formula & system & theory & remark & thermochemical threshold energy at 0 K [eV] \\
\hline
gas-phase ion-pair formation e⁻ + nBuSH → CH2CH2SH⁻ (as loosely held pieces) + C2H5⁺ + e⁻ & parent molecule: 1-butanethiol & ωB97M-V//ωB97X-D3(BJ) & not checked against measurements & 9.63 \\
gas-phase PH$_3$⁺ formation via e⁻ + BCl$_3$(PH$_3$) → BCl$_3$ + PH$_3$⁺ + 2e⁻ & - & r²SCAN-D4//ωB97X-D3(BJ) & not checked against measurements & 9.92 \\
gas-phase dissociative ionization e⁻ + InHMe2 → InMe2 + H⁺ + 2 e⁻ & - & ωB97M-V//ωB97X-D3(BJ) & not checked against measurements & 16.50 \\
F-atom loss on electron ionization of gaseous SeOF$_3$ (products: SeOF$_2$⁺ + F + 2 e⁻) & - & r²SCAN-D4//ωB97X-D3(BJ) & not checked against measurements & 12.92 \\